{"compound": "Ni2Pd3CoFe6", "space_group": "P4mm, #99", "system": "Cu_Pd defect (site 3 of 3), Cu doping level: 16.7%", "method": "DFT (PBEsol)", "density of states within about 0.4 eV of the Fermi level [states/eV per atom]": 0.874, "spin polarisation near the Fermi level [%]": -49.38, "net spin moment of the cell [μB]": 40.02, "largest spin moment on one atom [μB]": 2.824}
{"compound": "ordered Ta0.5Nb0.5N", "space_group": "P-3m1, #164", "system": "S_N defect, S doping level: 25%", "method": "SCAN", "density of states within about 0.4 eV of the Fermi level [states/eV per atom]": 0.408}